First-principles data

| Compound | Symmetry | System | Functional | Remark | Result |
|---|---|---|---|---|---|
| wurtzite aluminum nitride | #186 | Nb atom occupying an Al lattice site | hybrid DFT (HSE06) | - | 0–0 transition energy for electron capture starting from charge state +2 2.84 eV; reorganisation energy λ for electron capture by a centre of charge +2 0.86 eV; ⟨ħω⟩ (e⁻ capture, initial q = +2) 98 meV; lower-bound Huang-Rhys factor for capture of an electron by the defect with charge +2 8.8; classical NMP barrier (e⁻ capture, initial charge state +2) 1.14 eV; E_em (radiative e⁻ capture, initial charge +2) 1.98 eV |
| a-In–Ga–Zn–O with cation ratio In:Ga:Zn = 5:1:6 | - | H atom (neighbours Zn at 1.75 Å (which has 3 O), Zn at 1.89 Å (3 O); nearest O at 2.49 and 2.60 Å; H at 1.96 Å) with the most spin in its sphere at an O vacancy holding two H (charge +1; as two H on metals; the missing O was bonded to 4 Zn; nearest metals Zn at 1.8 Å, Zn at 1.9 Å, Zn at 1.9 Å, Zn at 2.1 Å and Ga at 3.5 Å) | LAK on r2SCAN geometries | a learned potential made the glass; the structure isn't a minimum in HSE06; this form is never the stable one in HSE06 | A_iso(¹H) 681 MHz; smallest-magnitude principal value of the ¹H hyperfine tensor 678 MHz; ¹H A-tensor principal value (middle by absolute value) 680 MHz; largest-magnitude principal value of the ¹H hyperfine tensor 685 MHz |
| bare TaC(100) | - | etch step Cl2(g) → 2 Cl (each on 1 Ta) (Cl2 breaking its Cl-Cl bond), 1.29 nm² cell | RPBE//r2SCAN+rVV10 | not checked against measurements | energy of reaction, separated reactants to product -4.22 eV |
| amorphous indium gallium oxide (In:Ga = 1:1 in atomic ratio) with interstitial fluorine | - | at a site where it rests at charge -1 as a fluoride ion, with F bonded to In at 2.17 Å, Ga at 2.24 Å, In at 2.62 Å, Fermi level at the conduction band minimum, against ½F2 | HISS | a learned potential made the glass; not checked against measurements; one site in one model; includes a lasting rearrangement of the glass | defect formation energy, q = -1 -3.62 eV |